Computed values

1. corundum (alumina), Ni_Al center, charge 0, spin 1/2, about C1 symmetry, nucleus: O with 1 Ni at 1.87 Å and 3 Al at 1.87 to 2.00 Å, 1.87 Å from the atom with the most spin: HSE smallest-magnitude principal value of the ¹⁷O hyperfine tensor -3.77 MHz, ¹⁷O HFC principal value Aii (second largest in magnitude) -3.97 MHz, ¹⁷O A-tensor eigenvalue of largest magnitude 12.2 MHz, core spin-polarisation contribution to A_iso(¹⁷O) -5.73 MHz
2. monoclinic HfO2 in P21/c, Ba on Hf's site next to interstitial Li, charge 0, spin 1/2, about C1 symmetry, nucleus: O with 1 Li at 1.96 Å, 2 Hf at 2.00 to 2.09 Å, 1 O at 2.06 Å and 1 Ba at 2.51 Å, 2.06 Å from the atom with the most spin: HSE (remark: this charge is never the stable one) smallest-magnitude principal value of the ¹⁷O hyperfine tensor -7.95 MHz, ¹⁷O HFC principal value Aii (second largest in magnitude) -9.23 MHz, ¹⁷O A-tensor eigenvalue of largest magnitude -192 MHz, core spin-polarisation contribution to A_iso(¹⁷O) 52.1 MHz